We ran rVV10 on HfSn2Se5Te in Cm, no. 8 and found that its ΔH_f is -0.54 eV per atom.

We ran GGA-PBEsol on SrAgZn2Sn in Imm2, no. 44 and found that its ΔH_f is -0.29 eV per atom.

We ran DFT-LDA on ZnGe2O5 in C2/c, no. 15 (remark: doubtful: it includes the strain energy of another functional's geometry) and found that its ΔH_f is -1.87 eV per atom.

We ran rVV10 on Fe2Ta2Te5Se in Pm, no. 6 and found that its ΔH_f is -0.22 eV per atom.

When VNbGe4 in C2/m is calculated with optB88-vdW (remark: doubtful: it includes the strain energy of another functional's geometry), the ΔH_f is -0.12 eV per atom.

When GaB2N2P in I-4m2, no. 119 is calculated with PBEsol+D3(BJ) (remark: doubtful: it includes the strain energy of another functional's geometry), the ΔH_f is -0.38 eV per atom.

We ran vdW-DF-cx on HfSb2 in P4/nmm and found that its ΔH_f is -0.39 eV per atom.

As measured, NbAl3 (I4/mmm) has a formation enthalpy of -28.4 kcal/mol (298 K). We ran vdW-DF3-opt2 on niobium trialuminide in P6_3/mmc, no. 194 and found that its ΔH_f is -0.23 eV per atom.

When LaAu2ZnGe2 in P-3m1 is calculated with HSE, the ΔH_f is -0.51 eV per atom.

When Au3Zn2 in I4/mmm, no. 139 is calculated with GGA-PBEsol, the ΔH_f is -0.19 eV per atom.

When Cd3HgSTe3 in Pm, no. 6 is calculated with r²SCAN, the ΔH_f is -0.49 eV per atom.

When RbLaSe2 in R-3m, no. 166 is calculated with GGA-PBEsol, the ΔH_f is -1.78 eV per atom.